Calculated properties

monoclinic zirconium dioxide, interstitial N, total magnetic moment 1 μB for q = 0 and 0 μB for q = -1, metastable configuration at q = 0
functional: HSE06 + one-dimensional multiphonon theory
remark: one charge is never the lowest (negative U); the host also self-traps holes; other routes probably dominate; depends on where the coupling is taken; such values missed their lab check badly, and real capture can be far faster
direct non-radiative multiphonon capture cross-section for holes at 300 K, defect initially in charge state -1: 2.7e-16 cm²
direct non-radiative multiphonon capture cross-section for holes at 150 K, defect initially in charge state -1: 2.2e-16 cm²
direct non-radiative multiphonon capture cross-section for holes at 450 K, defect initially in charge state -1: 4.3e-16 cm²
direct multiphonon hole capture coefficient at 300 K for the defect in charge state -1: 1.7e-09 cm³/s
local Arrhenius activation energy of the cross-section for capturing a hole at charge -1, near 300 K: 0.02 eV

diamond cubic silicon, defect pair of a substitutional Sb atom and a substitutional Bi atom, μ_tot(q = +1) = 1 μB, μ_tot(q = 0) = 0 μB
functional: HSE06 + one-dimensional multiphonon theory
remark: it has rearranged away from the named sites; the pair isn't bound at some charges; one vibration describes it poorly; such values missed their lab check badly, and real capture can be far faster
direct non-radiative multiphonon capture cross-section for holes at 300 K, defect initially in charge state 0: 1.1e-20 cm²
direct non-radiative multiphonon capture cross-section for holes at 150 K, defect initially in charge state 0: 6.8e-24 cm²
direct non-radiative multiphonon capture cross-section for holes at 450 K, defect initially in charge state 0: 4.4e-19 cm²
direct multiphonon hole capture coefficient at 300 K for the defect in charge state 0: 1.7e-13 cm³/s
local Arrhenius activation energy of the cross-section for capturing a hole at charge 0, near 300 K: 0.25 eV

α-Al2O3 (R-3c), C on Al's site next to a vacancy of O, net spin 0 μB at charge +1 and 1 μB at charge 0, in a metastable form at charge +1
functional: HSE06 + one-dimensional multiphonon theory
remark: it has rearranged away from the named sites; one charge is never the lowest (negative U); such values missed their lab check badly, and real capture can be far faster
direct non-radiative multiphonon capture cross-section for holes at 300 K, defect initially in charge state 0: 4.8e-21 cm²
direct non-radiative multiphonon capture cross-section for holes at 150 K, defect initially in charge state 0: 2.9e-21 cm²
direct non-radiative multiphonon capture cross-section for holes at 450 K, defect initially in charge state 0: 1.6e-20 cm²
direct multiphonon hole capture coefficient at 300 K for the defect in charge state 0: 3.8e-14 cm³/s
local Arrhenius activation energy of the cross-section for capturing a hole at charge 0, near 300 K: 0.05 eV

4H-silicon carbide, defect pair of a C-site vacancy and N incorporated on the C sublattice, hexagonal and quasi-cubic C sites, net spin 0 μB at charge +1 and 1 μB at charge 0, metastable configuration at charge +1
functional: r²SCAN + one-dimensional multiphonon theory with HSE06 coupling
remark: from an extrapolated curve; other routes probably dominate; such values missed their lab check badly, and real capture can be far faster
electron trapping cross-section at 300 K, direct multiphonon mechanism, trap charge +1 before capture: 1.6e-18 cm²
direct non-radiative multiphonon capture cross-section for holes at 300 K, defect initially in charge state 0: 3.2e-17 cm²

hexagonal gallium nitride, defect pair of a Ga-site vacancy and Al incorporated on the Ga sublattice, μ_tot(q = -1) = 2 μB, μ_tot(q = -2) = 1 μB
functional: HISS + one-dimensional multiphonon theory with HSE06 coupling
remark: from an extrapolated curve; such values missed their lab check badly, and real capture can be far faster
electron trapping cross-section at 300 K, direct multiphonon mechanism, trap charge -1 before capture: 1.5e-22 cm²

monoclinic hafnia (P21/c), defect pair of an O-site vacancy and an O-site vacancy, 4-fold Hf-coordinated O site (mean distance 2.20 Å) and 3-fold Hf-coordinated O site (mean distance 2.08 Å), total magnetic moment 1 μB for q = +1 and 0 μB for q = 0
functional: r²SCAN + one-dimensional multiphonon theory with HSE06 coupling
remark: other routes probably dominate; depends on where the coupling is taken; such values missed their lab check badly, and real capture can be far faster
electron trapping cross-section at 300 K, direct multiphonon mechanism, trap charge +1 before capture: 1.2e-15 cm²

w-aluminum nitride, defect pair of an Al-site vacancy and Mg incorporated on the Al sublattice, total magnetic moment 2 μB for q = +2 and 1 μB for q = +1, metastable configuration at q = +1
functional: r²SCAN + one-dimensional multiphonon theory with HSE06 coupling
remark: the same atoms are lower as another defect; one charge is never the lowest (negative U); such values missed their lab check badly, and real capture can be far faster
direct non-radiative multiphonon capture cross-section for holes at 300 K, defect initially in charge state +1: 1.3e-18 cm²

monoclinic gallium(III) oxide, K incorporated on the Ga sublattice, Ga site in a shell of 4 O, mean radius 1.84 Å, charge states +2 and +1 with net moments of 4 μB and 3 μB respectively, the +1 state being metastable
functional: HSE06 + one-dimensional multiphonon theory
remark: the same atoms are lower as another defect; the spin is unsure; the host also self-traps holes; other routes probably dominate; the repulsion is overstated; such values missed their lab check badly, and real capture can be far faster
direct non-radiative multiphonon capture cross-section for holes at 300 K, defect initially in charge state +1: 2.3e-24 cm²
direct non-radiative multiphonon capture cross-section for holes at 450 K, defect initially in charge state +1: 3.5e-23 cm²
direct multiphonon hole capture coefficient at 300 K for the defect in charge state +1: 1.4e-17 cm³/s
local Arrhenius activation energy of the cross-section for capturing a hole at charge +1, near 300 K: 0.19 eV